Calculated properties

TPSS run on ordered Ge0.875Si0.125 in Pm, Ge_{i} (q = 0) center, 64-atom simulation cell (remark: doubtful: the moment doesn't fit the electron count, so bands are partly filled on this k-mesh) finished: total magnetic moment per cell = 0.745 Bohr magnetons, largest single-site spin moment (m_max) = 0.098 Bohr magnetons